When a surface Sn atom (bonded to 5 O, and to O of the adsorbate; 1.9 Å below the adsorbate-free surface's top heavy atom) beside the adsorbed product of the step OH* + HCOOH → O2CH* + H2O on rutile SnO2(110) bearing terminal and bridging OH at 4.7 and 4.7 nm⁻² respectively (coverage 0.78 per nm²) is calculated with HSE06 ΔSCF on r2SCAN+rVV10 geometries (remark: its lab check passed, but had no case like this; the product may have lower forms), the core-level Sn 3d5/2 binding-energy shift (relative to the substrate's own line) is 0.28 eV.